DFT results

AsHfPZr (P6$_{3}$mc), point defect Na$_{Zr}$, 1 in every 8 substituted; DFT-PBEsol (remark: doubtful); energy of substitution 3.00 eV
ScNi2Zn (P4/mmm); DFT-r2SCAN; length of lattice vector a 3.126 Å; c-axis lattice parameter 5.549 Å; ρ 6.973 g/cc; mean nearest-neighbour (NN) spacing 2.555 Å; shortest nearest-neighbor distance 2.499 Å
AgNiRu$_{2}$ (Cmmm), point defect Ir$_{Ru}$, 1 in every 18 substituted; DFT-HSE06 (remark: doubtful: the cells may differ in a second way, such as a distortion that only some of them made, so their differences needn't come from the stated change); DOS near E$_{F}$ (about ±0.4 eV) 0.730 states/eV per atom
Zn2GaNO2 (Cmc21), (100) surface, 9.6 Å film; DFT-HSE06; computed minimum direct band gap 2.888 eV
AlB2-type scandium diboride; rSCAN; DOS near E$_{F}$ (about ±0.4 eV) 0.275 states/eV per atom
KNbO$_{3}$ (potassium niobium oxide) (Pm); PBEsol0; computed largest spacing between adjacent energy levels near the Fermi level 3.663 eV; computed energy gap between occupied and unoccupied states 3.663 eV
Mo$_{13}$Nb$_{3}$ (Pm-3m); DFT-r2SCAN; longitudinal sound speed in the polycrystalline material 6.466 km/s; aggregate shear-wave velocity V$_{S}$ 3.470 km/s; Θ$_{D}$ (elastic) 457.9 K
MnPd$_{2}$Te$_{4}$ (I4$_{1}$/amd); HSE03; DOS near E$_{F}$ (about ±0.4 eV) 0.548 states/eV per atom; electron spin polarization in an energy window around E$_{F}$ -17.09 %; maximum site-projected spin moment 4.470 μB
CsRhSe$_{2}$ (R3m), (11-20) slab, d$_{slab}$ = 5.8 Å; MS-PBEl; E$_{vac}$ − E$_{CBM}$ 2.80 eV
Cd$_{5}$Se$_{5}$TeZn (P3), point defect As$_{Se}$ (site 2 of 3), 1 in every 15 substituted; DFT-HSE06; computed largest spacing between adjacent energy levels near the Fermi level 0.950 eV; computed energy gap between occupied and unoccupied states 0.000 eV; net spin magnetisation per cell 1 μB; maximum site-projected spin moment 0.233 μB
NaP$_{2}$S$_{6}$Y (P-1), point defect V$_{S}^{×}$ (site 3 of 6), 40-atom host supercell, chemical potentials taken from the elemental phases; GAM (remark: doubtful: it includes the strain energy of another functional's geometry); ΔE$_{f}$ 1.30 eV
Ag$_{12}$AlMg$_{3}$ (P4/mmm), point defect V$_{Ag}^{×}$ (site 4 of 5), 32-atom simulation cell; DFT-PBEsol; DOS near E$_{F}$ (about ±0.4 eV) 0.294 states/eV per atom
In6GaAlN8 (Pm), neutral N interstitial, 32-atom cell; DFT-r2SCAN; max. displacement of host atoms 0.711 Å
Fe$_{4}$S$_{3}$Se$_{3}$ (R32); DFT-PBEsol; E$_{f}$ -0.44 eV atom⁻¹
Ir2Rh (P4/mmm); r2SCAN+SOC; computed band gap 0.00 eV
FrCrSe2, (11-20) film, about 8 Å thick (on the ordered crystal's own axes), with Na for the outermost Fr; DFT-HSE06; maximum site-projected spin moment 3.236 μB
Ti5Mo3 (Pmm2); HSEsol; V/N 15.9 Å³ per atom
In$_{5}$Pt (P2$_{1}$/m), (100) slab, d$_{slab}$ = 4.2 Å; DFT-r2SCAN; vacuum work function 3.84 eV
Au$_{4}$In (I4/m), (100) slab, d$_{slab}$ = 9.9 Å; DFT-HSE06; vacuum work function 4.62 eV
TlCuHfSe3 (Cmcm), neutral Tl vacancy, 36-atom cell, from the pure elements; DFT-r2SCAN; ΔE$_{f}$ 1.03 eV
AlCuMg$_{14}$ (P-6m2), point defect Al$_{Mg}^{×}$ (next to 2 Cu and 10 Mg), 48-atom host supercell, chemical potentials taken from the elemental phases; MS0 (remark: doubtful: it includes the strain energy of another functional's geometry); ΔE$_{f}$ 0.02 eV
NbSe$_{6}$Ti$_{2}$ (C2/m); rVV10; E$_{f}$ -0.96 eV atom⁻¹
SiTe2 (C2/c), neutral Li interstitial, 36-atom cell; OFR2; computed energy gap between occupied and unoccupied states 0.000 eV
Ag$_{2}$CaGa (R-3m); MACE-MPA-0 (machine-learned potential); V/N 21.9 Å³ per atom